formula & space group & theory & remark & enthalpy of formation [eV/atom] \\
\hline
monoclinic Ca$_{3}$Hg$_{2}$AsP$_{3}$ & No. 8 & DFT (LDA) & - & -0.77 \\
rhombohedral Ge$_{2}$AlTaO$_{6}$ & No. 148 & DFT (LDA) & doubtful: it includes the strain energy of another functional's geometry & -2.48 \\